Simulation summary

| Compound | Space group | Theory | Energy spacing of the two uppermost valence bands [eV] |
|---|---|---|---|
| Al2Po3 | Imm2 | r²SCAN+rVV10 | 1.12 |
| Rb3K2TlBr6 | C2/m | r²SCAN+rVV10 | 0.65 |
| NaBiTeS | R3m | r²SCAN+rVV10 | 0.02 |
| Cs2Rb2BeSb2 | R-3m | r²SCAN+rVV10 | 0.03 |